GGA-PBEsol gives the Nb_Ta defect in Mo6Ta [No. 148] (1/5 substitution) a substitutional energy of 0.1 eV.
HSE12 gives a neutral Mn-on-Hf antisite in Hf2Mn3Fe [R-3m] (24-atom cell) a degree of spin polarisation around EF of 0.47 %, a net spin magnetic moment per cell of 46.58 Bohr magnetons and a max. atomic spin moment ms of 3.821 Bohr magnetons.
HSE predicts that the As_Se defect (site 1 of 2) in SnHgCu2SSe3 [No. 8] (1/12 substitution) (remark: doubtful: it includes the strain energy of another functional's geometry) has a substitutional energy of 1.3 eV.
SCAN+rVV10 predicts that V2Al [I4/mmm] has a D(E) averaged from about 0.4 eV below to about 0.4 eV above EF of 0.910 states/eV per atom.
vdW-DF2 predicts that a 2D sheet of Sb3AsS6 [No. 26] (2 layers thick) (remark: doubtful) has an ionization potential of 6.2 eV.
LDA+U predicts that BaSrNi2O6 [P-6m2] has an effective mass of electrons of 1.30 m_0.
vdW-DF-cx predicts that the (110) face of Pt2Ta [No. 71] (t_film = 11.4 Å) has a D(E) averaged from about 0.2 eV below to about 0.2 eV above EF of 0.500 states/eV per atom.
rigid-ion Morse (force field) predicts that Zn2Sc2O5 [No. 164] has a V/N of 12 A^3/atom.